## Mg4Ag3In (P4/mmm)
r²SCAN results
interband ε2 (3 eV): 4.5
interband ε2 (5 eV): 1.8

## La2Ge5 (Cmmm)
r²SCAN results
interband ε2 (3 eV): 16
interband ε2 (5 eV): 9.3

## LaZnIn3 (I-4m2)
r²SCAN results
interband ε2 (3 eV): 15
interband ε2 (5 eV): 5.7

## Y3V2N6 (I4/mmm)
r²SCAN results
interband ε2 (0.5 eV): 2.7
interband ε2 (0.75 eV): 4.5
interband ε2 (1 eV): 4.1
interband ε2 (1.25 eV): 3.1
interband ε2 (1.5 eV): 2.5
interband ε2 (2 eV): 8.1

## LaYPd5Si2 (P4/mmm)
r²SCAN results
interband ε2 (3 eV): 8.7
interband ε2 (5 eV): 7.8

## CaYRhAg (P4mm)
r²SCAN results
interband ε2 (3 eV): 6.7
interband ε2 (5 eV): 7.3

## Mg8Au2Sn (Cm)
r²SCAN results
interband ε2 (3 eV): 10
interband ε2 (5 eV): 2.4

## HfVB4 (P6/mmm)
r²SCAN results
interband ε2 (3 eV): 13
interband ε2 (5 eV): 8.6

## Mg2Zr3PdPt2Al (Amm2)
r²SCAN results
interband ε2 (0.5 eV): 76
interband ε2 (0.75 eV): 28
interband ε2 (1 eV): 29
interband ε2 (1.25 eV): 32
interband ε2 (1.5 eV): 36
interband ε2 (2 eV): 23

## La2YPd4Ge3 (P-4m2)
r²SCAN results
interband ε2 (3 eV): 9.1
interband ε2 (5 eV): 7.6

## La2Ga3 (Cmcm)
r²SCAN results
interband ε2 (0.5 eV): 47
interband ε2 (0.75 eV): 35
interband ε2 (1 eV): 28
interband ε2 (1.25 eV): 19
interband ε2 (1.5 eV): 19
interband ε2 (2 eV): 19

## Ir2ZnGa2 (P4/mbm)
r²SCAN results
interband ε2 (3 eV): 8.2
interband ε2 (5 eV): 9.6

## Ti4AuGaN2 (P-6m2)
r²SCAN results
interband ε2 (3 eV): 14
interband ε2 (5 eV): 11

## Ta3NbIn2C2 (P3m1)
r²SCAN results
interband ε2 (0.5 eV): 22
interband ε2 (0.75 eV): 24
interband ε2 (1 eV): 34
interband ε2 (1.25 eV): 28
interband ε2 (1.5 eV): 16
interband ε2 (2 eV): 15

## NaAg2 (Fd-3m)
r²SCAN results
interband ε2 (3 eV): 2.3
interband ε2 (5 eV): 2.3

## In5Te6 (C2/m)
r2SCAN+rVV10 results
interband ε2 (3 eV): 15
interband ε2 (5 eV): 7.9